Simulation summary

crystal & symmetry & method & remark & result \\
\hline
Yb2MnSe4 & Fd-3m & r²SCAN & the magnetic order is undecided & total magnetic moment per atom 0.86 μB per atom \\
NdFe3(BO3)4 & R32 & a test of r²SCAN+U's magnetic order (no splitting calculated) & - & average altermagnetic splitting ⟨ΔE⟩ from HSE06 0.000 eV \\
Pd3Ga & Pm-3m & PBE & - & B_0 159 GPa \\
NiFe2SiO6 & R3 & r²SCAN+U & - & total magnetic moment per atom 0.80 μB per atom \\